First-principles data

1. ditantalum silicide (Ta₂Si) (#140), As_Si defect, 1/8 substitution: r²SCAN D(E) averaged from about 0.4 eV below to about 0.4 eV above E_F 0.550 states/eV per atom